First-principles data

Q: What does r2SCAN+U give for ZrTiO₃ (Pbca, no. 61)?
A: The largest atomic moment is 0.76 μB, the magnetisation is 0.00 T and the lead of parallel spins over the best other order is -27 meV per magnetic atom.